DFT results

DFT-r2SCAN gives Si: the Si(001) surface with 2 N and 2 H added, structure 6a4e05 an energy change from the start of -0.53 eV. PBEsol gives HfO2: monoclinic HfO2 with 1 C and 2 N added, and 2 O removed, structure be5a1a an energy change from the start of -0.44 eV. PBEsol gives SiC: 4H-SiC with 3 C and 1 O added, and 2 Si removed, structure 603d1a an energy change from the start of -1.37 eV.